Computed values

compound & symmetry & case & method & computed band gap [eV] & experiment \\
\hline
HfMo$_3$W$_2$N$_6$ & No. 156 & - & HSE06 hybrid DFT & 0.00 & - \\
LaFe$_2$CoC & No. 123 & - & rVV10 & 0.00 & - \\
SnGeSSe$_3$ & No. 156 & under biaxial strain of +0.8% in the (0001) plane & HSE06+D3 & 0.61 & - \\
Lu$_2$CCl$_2$ & No. 164 & at the lattice parameters of Sc$_2$CCl$_2$ & DFT-LDA & 0.38 & - \\
Ag4Au5Zn & P2/m & +1% uniaxial strain along [100], other dimensions held & HSE06 hybrid DFT & 0.00 & - \\
A-type Y$_2$O$_3$ & - & -1.2% uniaxial strain parallel to [1-100] & AM05 & 4.12 & unstrained Y2O3 (Ia-3): band gap 5.6 eV (approximate) \\
Sc$_7$Ni$_2$Te$_2$ & No. 44 & uniaxially strained by +3% along [100], zero transverse strain & DFT-LDA & 0.00 & - \\
CsK2Au3C6 & C2/m & - & evGW0@r2SCAN & 3.87 & - \\